tetragonal Fe2UP2 (space group I4/mmm) / r2SCAN / ε′(633 nm): 1.6 / ε″(633 nm): 20